Calculated properties

hcp Mg (P6₃/mmc) / EAM (force field) / lowest zone-center optical phonon frequency (negative if imaginary): 131.4 cm⁻¹
tetragonal CsPbClBr₂ (P4/mmm) / LDA / lowest zone-center optical phonon frequency (negative if imaginary): -38.59 cm⁻¹